Computed values

intermetallic Ta₃Mn (space group P4/mmm, #123), Hf dopant on a Ta site (HfTa) (13-fold site), substitution level 1/24 / r²SCAN / N(E) within ~0.4 eV of E_F: 0.684 states/eV per atom